Simulation summary

Formula, Case, Method, Remark, "Et − Ev (+1/0), InAs [eV]", "Et − Ev (0/-1), InAs [eV]"
interstitial H near the interface of Al2O3 on In-terminated InAs(001), "2.1 Å into the InAs from interface 2, the lower cation-terminated (001) face of InAs against Al2O3, bonded to 1 As at charge +1, bonded to 1 In at charge -1", r²SCAN, one site in one model; one charge is only metastable; includes a wider rearrangement of the stack; not converged with the cell's size; a charge may be bound only by the small cell; the same calculation in HSE06 missed its lab check, 0.88, 0.40